Computed values

Ge1 O6 Si2 (C222, no. 21), external pressure of 2.5 GPa
functional: DFT (PBEsol)
remark: doubtful
maximum first-shell O–neighbour separation r$_{max}$: 1.724 Å

Mg6S3SeTe2 (P3m1)
functional: PET-OMat-S (machine-learned potential)
G$_{Hill}$: 14.42 GPa
E$_{Hill}$: 38.94 GPa
stiffness matrix element C11: 64.65 GPa
stiffness matrix element C12: 34.58 GPa
stiffness matrix element C13: 29.28 GPa
stiffness matrix element C33: 74.46 GPa